DFT results

- SiO2-covered Si(001) (model #3), added F atom (bonded to 1 Si at 1.59 Å; 0.3 Å into the amorphous SiO2 from the interface) at a Si dangling bond (backed by two Si and one O) with added F (charge 0; 0.2 Å into the Si from the interface) in a stack: PBEsol ΔSCF on HSE06 geometries (remark: atoms' shifts narrowly missed their lab check; one small model of the interface) XPS binding energy of F 1s from the silicon valence-band edge, calibrated to a single measured peak 685.58 eV
- clean RuAl(110), F atom (in C2H6FSi; bonded to Si, and to Ru of the surface) of reacted SiMe3F (split into C2H6FSi (on Ru) and CH3 (on Ru)), coverage 1.00 per nm²: r²SCAN ΔSCF on r²SCAN+rVV10 geometries (remark: its lab check passed, but had no case like this; other products may be lower) E_B(F 1s) (E_F = 0, calibrated to one experimental line) 685.11 eV
- amorphous SiO2 surface at a coverage of 4.1 Si-CH3 groups per nm², F atom (bonded to Si of the surface) of reacted NF3 (split into CH3F2N (with CH3 from the slab, with no bond to the surface) and F (on Si)), coverage 0.69 per nm²: HSE06 ΔSCF on r²SCAN+rVV10 geometries (remark: its lab check passed, but had no case like this; one small patch, and a learned potential made the glass; other products may be lower) E_B(F 1s) (adsorbate-free surface E_vac = 0, calibrated to one experimental line) 691.86 eV
- bare C54-phase TiSi2(001), F atom (bonded to C, and to Ti of the surface) of intact adsorbed hexafluoroacetylacetone (enol), coverage 0.64 per nm²: PBEsol ΔSCF on r²SCAN+rVV10 geometries (remark: its lab check passed, but had no case like this; the thin slab distorts; the surface is metastable, as it has a lower form) E_B(F 1s) (E_F = 0, calibrated to one experimental line) 688.26 eV
- ZrO2(-111) (monoclinic, clean surface), F atom (bonded to 2 Zr of the surface) of reacted ClF3 (split into ClF (on O and Zr) and 2 × F (on Zr)), coverage 0.75 per nm²: HSE06 ΔSCF on r²SCAN+rVV10 geometries (remark: its lab check passed, but had no case like this; other products may be lower) E_B(F 1s) (adsorbate-free surface E_vac = 0, calibrated to one experimental line) 689.59 eV
- Si0.5Ge0.5(100)-(2×1), with one H on each dimer atom, F atom (in C4F6; bonded to C; F-C 1.34 Å; one of 3 alike) of reacted hexafluorobutadiene (inserted into a surface Ge-Si bond), coverage 0.82 per nm²: r²SCAN ΔSCF on r²SCAN+rVV10 geometries (remark: its lab check passed, but had no case like this; one random arrangement of the alloy; other products may be lower) E_B(F 1s) (adsorbate-free surface E_vac = 0, calibrated to one experimental line) 691.99 eV
- HfO2(-111) (monoclinic, clean surface), F atom (bonded to Hf of the surface) of reacted XeF2 (split into Xe (on Hf) and 2 × F (on Hf)), coverage 0.76 per nm²: HSE06 ΔSCF on r²SCAN+rVV10 geometries (remark: its lab check passed, but had no case like this; other products may be lower) E_B(F 1s) (adsorbate-free surface E_vac = 0, calibrated to one experimental line) 688.82 eV
- β-Si3N4(0001) with 6.0 F and 6.0 NH per nm², F atom (bonded to N of the surface) of reacted F2 (split into F (on N) and F (on Si)), coverage 0.67 per nm²: PBEsol ΔSCF on r²SCAN+rVV10 geometries (remark: its lab check passed, but had no case like this; other products may be lower; less sure, as electrons probably drifted into a level that the hole pulls down) E_B(F 1s) (adsorbate-free surface E_vac = 0, calibrated to one experimental line) 690.77 eV
- Si(100)-(2×1) with one OH and one H coadsorbed on each dimer in a non-alternating arrangement along the row, F atom (bonded to Si of the surface) of reacted NF3 (split into N (on Si) and 3 × F (on Si)), coverage 0.85 per nm²: PBEsol ΔSCF on r²SCAN+rVV10 geometries (remark: other products may be lower) E_B(F 1s) (adsorbate-free surface E_vac = 0, calibrated to one experimental line) 689.79 eV
- clean α-Al2O3(0001) surface, F atom (bonded to Si, and to Al of the surface; F-Si 1.74 Å, F-surface Al 1.84 Å) of intact adsorbed SiF4, coverage 0.73 per nm²: PBEsol ΔSCF on r²SCAN+rVV10 geometries (remark: its lab check passed, but had no case like this; partly dissociated, with a bond stretched by over 18%; a bond of the surface opens) E_B(F 1s) (adsorbate-free surface E_vac = 0, calibrated to one experimental line) 692.66 eV
- pristine NiSi(010) in the Pnma setting with b as the smallest lattice parameter, F atom (bonded to Si of the surface) of reacted SiF2 (split into FSi (on Ni and Si) and F (on Si)), coverage 0.89 per nm²: RPBE ΔSCF on r²SCAN+rVV10 geometries (remark: its lab check passed, but had no case like this; the thin slab distorts; the surface is metastable, as it has a lower form; other products may be lower) E_B(F 1s) (E_F = 0, calibrated to one experimental line) 685.00 eV
- fluorinated wurtzite ZnO(10-10), with 11.9 F per nm², surface F atom (bonded to 2 Zn, and to Mo of the adsorbate; 0.1 Å below the adsorbate-free surface's top heavy atom) beside reacted MoO2Cl2 (split into ClMoO2 (on F, O and Zn) and Cl (on Zn)), coverage 0.75 per nm²: PBEsol ΔSCF on r²SCAN+rVV10 geometries (remark: its lab check passed, but had no case like this; the surface is metastable, as it has a lower form; other products may be lower) E_B(F 1s) (adsorbate-free surface E_vac = 0, calibrated to one experimental line) 691.37 eV